DFT-PBEsol gives RbK4BH4 (I-4m2) an atomic volume of 37.1 Å^3/atom.

Boltzmann equation in PET-OMAD (on a structure that the potential relaxed and DFT didn't) gives sulvanite copper niobium selenide (P-43m) (temperature: 300) a directionally averaged lattice contribution to the thermal conductivity at room temperature (MLFF + BTE) of 5.22 W/m-K.

r2SCAN, from the Fermi surface predicts that LiW3O9 (P4/mmm) has a ⟨ħω_p⟩ of 3.83 eV.

DFT-r2SCAN gives RhIrO4 (I41md) a formation energy from the elements of -0.97 eV/atom.

r2SCAN+rVV10 gives MgBeCl4 (I-4) an atomic volume of 23.5 Å^3/atom.

DFT-r2SCAN predicts that ScCr3Se4S2 (P-1) has an effective hole mass m_h* along the direction of largest mass of 1.41 m0, a vertical energy spacing from the valence band edge to the next band below of 0.02 eV, a closest approach in energy of the next band to the lowest conduction band in the vicinity of the CBM of 0.16 eV and a minimum energy spacing between the highest and second-highest valence bands near the band edge of 0.01 eV.

strained cells' levels (r2SCAN, without spin-orbit coupling) predicts that Ba2MgCdTe4 (Pmc21) (temperature: 300, bands: hse06, carriers: electrons, doping: 19) has a deformation potential Ξ of the conduction band of 1.1 eV.

DFT-r2SCAN gives GaAl (I4/mmm) a ρ_ph(300 K) along the most conductive axis of 6.17 μΩ cm, an electrical resistivity anisotropy ratio (max/min) of 1.31, a Ziman resistivity ρ_e-ph at T = 77 K (r²SCAN) of 1.14 μΩ cm, a r2SCAN relative temperature coefficient of the electron-phonon resistivity, d(ln ρ)/dT, at room temperature of 0.36 % per K, a Drude momentum relaxation time at room temperature calculated with r²SCAN of 7.1 fs and an unscreened plasma frequency ω_p from the r²SCAN functional of 10.12 eV.

r2SCAN+rVV10 gives SrZn2P2 (P-3m1) an effective electron mass m_n* in the direction of lowest mass of 0.25 m0, an electron effective mass in the heaviest direction of 1.51 m0, a m*_DOS,e of 1.25 m0, a splitting between the lowest and next conduction bands at the conduction band minimum of 2.23 eV, a closest approach in energy of the next band to the lowest conduction band in the vicinity of the CBM of 1.68 eV and a splitting between the spin-up and spin-down conduction band minima of 0.00 eV.

DFT-r2SCAN predicts that SrZnGeO4 (I-4) has a calculated energy gap of 3.49 eV.

DFT-r2SCAN gives CaZnSi (I41md) an atomic volume of 21.1 Å^3/atom.

DFT-HSE06 gives CsLiBe2Cl6 (P1) a calculated energy gap of 7.56 eV.

r2SCAN, of the electrons alone, at long wavelengths predicts that potassium calcium carbonate fluoride (P-6m2) has a refractive index (RI) of 1.527 and a birefringence Δn of 0.116.

DFT-r2SCAN predicts that Sc2In6SnC (R-3m) has a spectral width of the hyperbolic region of 0.00 eV, a chroma C* of 1, a lightness L* of 94, an a* (CIE 1976 L*a*b*) of 0.00, a CIELAB b* of 0.00 and a minimum principal-axis plasma energy ħω_p,min of 2.63 eV.

DFT-r2SCAN gives C11b Ti2Pd an electron-phonon resistivity at 300 K of 15.4 μΩ cm.

r2SCAN+rVV10 gives BaSnGeH (P4/nmm) a crystal density of 5.74 g/cm^3, a decomposition energy ΔE_d (compound minus competing phases) of 48 meV/atom, an atomization energy per atom of 3.49 eV/atom and a DOS at the Fermi level of 0.18 per eV per atom.